Computed values

GGA-PBEsol predicts that CrNi₆Al (space group #123) has a ΔEf of -0.25 eV per atom.
GGA-PBEsol gives Sr4ZnCdGe4O2S12 (space group P-4) a CBM effective mass of 0.26 m0.
DD-r2SCANH gives tetragonal LiLuF₄ a threshold energy for strong absorption (10 per micrometer) of 13.94 eV, a R at 589 nm of 2.818 %, an index of refraction n for 589 nm light of 1.403, an extinction coefficient at 589 nm of 0.000, an index of refraction n for 193 nm light of 1.440 and an extinction coefficient at 193 nm of 0.000. In experiments on LiLuF4 (I41/a), the refractive index is 1.46 (single crystal, at 1000 nm, in the basal plane).
LDA gives C14H8N2 (space group P21) (at 3 GPa) (remark: doubtful: this method may have relaxed the cell to another structure than the given one) a CBM effective mass of 2.07 m0.